Calculated properties

Q: What does r2SCAN+rVV10 give for SnIrS4 (C2/m)?
A: The total spin moment M_spin with spin–orbit coupling (SOC) is 0.00 μB per formula unit.